First-principles data

[transition-state theory on optB88-vdW//r²SCAN+rVV10] clean ruthenium (0001) surface, MoO2Cl2 adsorbed on a full inhibitor layer of pyridine (bound by pyridine → pyridine*; 2.5 per nm²), 1.57 nm² supercell (remark: not checked against measurements; the inhibitors move aside, over an unknown barrier; with estimated vibrations): Arrhenius activation energy of molecular desorption (400 °C) = 1.81 eV, log10 of the rate constant of molecular desorption in s⁻¹ (250 °C) = 0.0, log10 of the rate constant of molecular desorption in s⁻¹ (400 °C) = 3.9, log10 of the rate constant of molecular desorption in s⁻¹ (550 °C) = 6.3
[harmonic transition-state theory on optB88-vdW//rev-vdW-DF2] CH2N(ads) → CH2(ads) + N(ads) on Si-terminated NiSi2(111) (remark: the same calculation in rev-vdW-DF2 missed its lab check on barriers): log10 of the forward rate constant in s⁻¹ (200 °C) = -3.8, log10 of the forward rate constant in s⁻¹ (300 °C) = -0.9, log10 of the forward rate constant in s⁻¹ (400 °C) = 1.1, log10 of the backward rate constant in s⁻¹ (300 °C, per site at unit coverages) = 6.8
[HSE06 ΔSCF on r²SCAN geometries] amorphous indium gallium zinc oxide with an atomic ratio of In:Ga:Zn = 3:2:1, In atom (neighbours O at 2.01, 2.05, 2.10, 2.15, 2.40 and 2.63 Å; nearest metal Ga at 2.94 Å; 3.39 Å from the defect) at interstitial H (charge +1; as a hydroxyl; nearest metals Zn at 2.4 Å, Ga at 2.5 Å, In at 2.6 Å, In at 2.9 Å and Ga at 3.0 Å) (remark: not checked against measurements; a learned potential made the glass; without the cell's charged background, about 0.2 eV higher per unit of positive charge): core-level In 3d binding-energy shift (relative to its element's mean in the defect-free film) = 0.11 eV
[ωB97M-V//ωB97X-D3(BJ)] gaseous B(SH), name: (sulfanyl)boron: ground-state spin multiplicity = 1
[HSE06 on r²SCAN geometries] am-InGaZnO4, In atom (bonded to 5 O at 2.06 to 2.20 Å), defect-free, melt-quenched sample 5 (remark: such values missed their lab check, which had only other elements; a learned potential made the glass; the sign means little, as η is near 1): quadrupole coupling C_Q of ¹¹⁵In = -79 MHz
[HSE06] anatase titanium dioxide (#141), iron atom occupying a titanium lattice site, charge +1, spin 3/2, about D2d symmetry, nucleus: Ti with 6 O at 1.88 to 2.01 Å, 3.04 Å from the atom with the most spin, mean of 4 alike (remark: hardly checked against measurements for such a metal; a lower, rearranged state exists): isotropic ⁴⁷Ti hyperfine coupling a = -1.32 MHz, axial ⁴⁷Ti hyperfine coupling b (A∥ = a + 2b) = -0.27 MHz
[r²SCAN ΔSCF on r²SCAN+rVV10 geometries] Mo(110), with half a layer of O in threefold hollows (2×1), C atom (in CH3In; bonded to 3 H and In) of reacted InMe3 (split into CH3In (on Mo) and 2 × CH3 (on Mo)), coverage 0.89 per nm² (remark: its lab check passed, but had no case like this; other products may be lower): core-level C 1s binding energy (from the Fermi level, calibrated to one measured line) = 284.05 eV
[PBEsol ΔSCF on r²SCAN geometries] quartz (silica) (#154), hydrogen interstitial, charge -1, atom: Si with 1 H at 1.51 Å and 4 O at 1.67 to 1.75 Å, 1.5 Å from the defect (remark: such values missed their lab check; the frozen core may make Si's shifts 10 to 20% too large): core-level Si 2p binding-energy shift (relative to the perfect crystal) = -2.32 eV